We ran r2SCAN molecular dynamics on one impact of a neutral 35 eV Ar atom on bare non-crystalline InGaZnO₄ (at normal incidence, lateral offsets 0.86 Å from O (2.0 Å down from the top) and 1.02 Å from Zn (2.0 Å down from the top), surface at 0 K) (remark: one trajectory, not a mean; a learned potential made the glass) and found that its greatest recoil energy of any of the slab's In atoms is 2.02 eV, its greatest recoil energy of any of the slab's Ga atoms is 2.39 eV and its greatest recoil energy of any of the slab's Zn atoms is 12.20 eV.